First-principles data

Crystal  Case  Method  Shortest bonded Bi–F distance [Å]  Largest bismuth–fluorine bond distance [Å]  Distance between bismuth and the coordinated water oxygen [Å]
aqueous [BiF3(H2O)2]  distorted square pyramidal, singlet  B3LYP-D4/C-PCM with no outer waters  2.105  2.145  2.628